tetragonal AlB4N5 (I-4)
functional: r²SCAN
lattice parameter along the a axis: 5.945 Å
c-axis length: 3.793 Å
density: 3.475 g/cm3
average nearest-neighbor distance: 1.597 Å
shortest B–neighbor distance in the first coordination shell: 1.567 Å
first-shell B bond distance (max.): 1.621 Å

tetragonal ZnCu6Ni (P4/mmm)
functional: r²SCAN
lattice parameter along the a axis: 5.082 Å
c-axis length: 3.564 Å
density: 9.116 g/cm3
average nearest-neighbor distance: 2.516 Å

monoclinic Na2KPO3S (Cm), -1% (001) biaxial strain
functional: r²SCAN
lattice parameter along the a axis: 7.595 Å
b-axis lattice constant: 7.824 Å
c-axis length: 5.496 Å
density: 2.515 g/cm3
average nearest-neighbor distance: 1.948 Å
shortest O–neighbor distance in the first coordination shell: 1.534 Å

trigonal NaCsSeF6 (P312), +1% (0001) biaxial strain
functional: r²SCAN
lattice parameter along the a axis: 5.822 Å
c-axis length: 6.260 Å
density: 3.152 g/cm3
average nearest-neighbor distance: 2.109 Å
shortest Cs–neighbor distance in the first coordination shell: 3.009 Å
first-shell Cs bond distance (max.): 3.009 Å

monoclinic CaSbO2Cl (P21/m), +1% (001) biaxial strain
functional: r²SCAN
lattice parameter along the a axis: 6.516 Å
b-axis lattice constant: 4.062 Å
c-axis length: 7.568 Å
density: 3.933 g/cm3
average nearest-neighbor distance: 2.226 Å
shortest O–neighbor distance in the first coordination shell: 1.959 Å

VGaO2 (R-3m)
functional: r²SCAN
remark: doubtful: the cells may be in different spin or electronic states, so their differences needn't come from the stated change
lattice parameter along the a axis: 2.784 Å
c-axis length: 19.45 Å
density: 5.826 g/cm3

Rh3NiGa2 (P-3m1)
functional: r²SCAN
lattice parameter along the a axis: 4.206 Å
c-axis length: 5.152 Å
density: 10.66 g/cm3
average nearest-neighbor distance: 2.541 Å
shortest Ni–neighbor distance in the first coordination shell: 2.576 Å
first-shell Ni bond distance (max.): 2.935 Å

trigonal TePCl (P3m1)
functional: HSE06+D3
lattice parameter along the a axis: 3.742 Å
c-axis length: 6.083 Å
density: 4.366 g/cm3
average nearest-neighbor distance: 2.647 Å
mean interatomic distance between phosphorus and its 6 nearest neighbouring atoms: 2.652 Å

monoclinic CdAt3 (C2)
functional: GGA-PBEsol
lattice parameter along the a axis: 12.81 Å
b-axis lattice constant: 6.903 Å
c-axis length: 9.091 Å
density: 6.999 g/cm3
average nearest-neighbor distance: 2.905 Å
interaxial angle β in the conventional cell: 118.8 degrees

monoclinic NbCa5O6 (C2/m), +2.4% [100] uniaxial strain
functional: GGA-PBEsol
lattice parameter along the a axis: 5.861 Å
b-axis lattice constant: 9.859 Å
c-axis length: 5.690 Å
density: 4.182 g/cm3
average nearest-neighbor distance: 2.275 Å
shortest Ca–neighbor distance in the first coordination shell: 2.325 Å

monoclinic Si (P21/m), at 2 GPa
functional: r²SCAN
lattice parameter along the a axis: 6.094 Å
b-axis lattice constant: 3.819 Å
c-axis length: 9.019 Å
density: 2.302 g/cm3
average nearest-neighbor distance: 2.320 Å
shortest Si–neighbor distance in the first coordination shell: 2.269 Å
expt.: Si (Fd-3m) at ambient pressure: density 2.33 g/cm³ (bulk)

orthorhombic BiSbS3 (Pmn21)
functional: r2SCAN+D3(BJ)
lattice parameter along the a axis: 3.910 Å
b-axis lattice constant: 11.47 Å
c-axis length: 11.10 Å
density: 5.696 g/cm3
average nearest-neighbor distance: 2.567 Å

orthorhombic Na2RbF3 (Immm)
functional: r²SCAN
lattice parameter along the a axis: 3.648 Å
b-axis lattice constant: 4.515 Å
c-axis length: 11.66 Å
density: 3.259 g/cm3
average nearest-neighbor distance: 2.333 Å
mean interatomic distance between sodium and its 5 nearest neighbouring atoms: 2.242 Å

tetragonal ordered In0.2Al0.8P (I-4m2)
functional: r²SCAN
lattice parameter along the a axis: 3.930 Å
c-axis length: 27.84 Å
density: 2.917 g/cm3
average nearest-neighbor distance: 2.393 Å

rutile TiO2
functional: r²SCAN
lattice parameter along the a axis: 4.597 Å
c-axis length: 2.954 Å
density: 4.250 g/cm3
average nearest-neighbor distance: 1.948 Å
shortest O–neighbor distance in the first coordination shell: 1.948 Å
first-shell O bond distance (max.): 1.980 Å
expt.: a = 4.587, c = 2.954 Å (rutile), density 4.24 g/cm³ (rutile, specific gravity of mineral)

orthorhombic Rh2MgCaN2 (Fmmm)
functional: GGA-PBEsol
lattice parameter along the a axis: 7.437 Å
b-axis lattice constant: 7.445 Å
c-axis length: 12.28 Å
density: 5.828 g/cm3
average nearest-neighbor distance: 2.023 Å

tetragonal Mg4Na2Cs2SbAs3 (I4mm), -2.4% (001) biaxial strain
functional: r²SCAN
lattice parameter along the a axis: 6.266 Å
c-axis length: 18.22 Å
density: 3.507 g/cm3
average nearest-neighbor distance: 2.939 Å
shortest Mg–neighbor distance in the first coordination shell: 2.649 Å
first-shell Mg bond distance (max.): 3.295 Å

ZnO, +1% [11-20] uniaxial strain
functional: r²SCAN
lattice parameter along the a axis: 3.232 Å
c-axis length: 5.197 Å
density: 5.707 g/cm3
average nearest-neighbor distance: 1.972 Å
shortest Zn–neighbor distance in the first coordination shell: 1.972 Å
first-shell Zn bond distance (max.): 1.980 Å
expt.: unstrained ZnO (hexagonal, P63mc): density 5.66 g/cm³; unstrained ZnO (wurtzite, P63mc): a = 3.25, c = 5.206 Å (powder, biosynthesised at pH 12, crystallite size about 15 nm, X-ray diffraction)

tetragonal RhIr2V (P4/mmm), -2% (110) biaxial strain
functional: r²SCAN
lattice parameter along the a axis: 3.793 Å
c-axis length: 3.699 Å
density: 16.80 g/cm3
average nearest-neighbor distance: 2.639 Å
shortest V–neighbor distance in the first coordination shell: 2.639 Å
first-shell V bond distance (max.): 2.725 Å

orthorhombic TaMg3N3 (Cmcm)
functional: GGA-PBEsol
lattice parameter along the a axis: 7.854 Å
b-axis lattice constant: 10.43 Å
c-axis length: 4.439 Å
density: 5.407 g/cm3
average nearest-neighbor distance: 2.028 Å
mean interatomic distance between tantalum and its 3 nearest neighbouring atoms: 1.933 Å

trigonal Sn3Se4Te2 (P-3m1), -1.6% [11-20] uniaxial strain
functional: r2SCAN+D3(BJ)
lattice parameter along the a axis: 3.918 Å
c-axis length: 19.24 Å
density: 6.084 g/cm3
average nearest-neighbor distance: 2.765 Å
shortest Sn–neighbor distance in the first coordination shell: 2.725 Å
first-shell Sn bond distance (max.): 2.904 Å

8H-ZnS, at 3 GPa
functional: r²SCAN
lattice parameter along the a axis: 3.764 Å
c-axis length: 24.63 Å
density: 4.283 g/cm3
average nearest-neighbor distance: 2.306 Å
shortest S–neighbor distance in the first coordination shell: 2.305 Å
first-shell S bond distance (max.): 2.310 Å
expt.: ZnS (8H, P63mc) at ambient pressure: a = 3.82, c = 24.96 Å; ZnS (phase not stated) at ambient pressure: density 4.1 g/cm³

tetragonal CuCo2MnN (P4/mmm)
functional: r²SCAN
lattice parameter along the a axis: 3.727 Å
c-axis length: 3.889 Å
density: 7.696 g/cm3
average nearest-neighbor distance: 2.034 Å

monoclinic ordered Hf0.5Ti0.5Se2 (P2/m), -1% (100) biaxial strain
functional: r2SCAN+D3(BJ)
lattice parameter along the a axis: 6.143 Å
b-axis lattice constant: 3.617 Å
c-axis length: 6.264 Å
density: 6.471 g/cm3
average nearest-neighbor distance: 2.578 Å
shortest Ti–neighbor distance in the first coordination shell: 2.565 Å